Computed values

Formula  Theory  Surface energy [J/m^2]
L11 CuPt(0001) surface  DFT (r2SCAN)  1.7